First-principles data

Task: estimate the SCAN result for In2GaAs3 in I-4m2 (remark: doubtful: it includes the strain energy of another functional's geometry).
Answer: E_form -0.33 eV per atom

Task: estimate the r2SCAN result for K2AgAs in #63.
Answer: E_form -0.50 eV per atom

Q: What does PBE give for CdHgZn2Se4 in #156 (superlattice period 1 + 1)?
A: The E_form is -0.53 eV per atom.

Q: What does r2SCAN give for Ti2W2CN in #44?
A: The E_form is -0.61 eV per atom.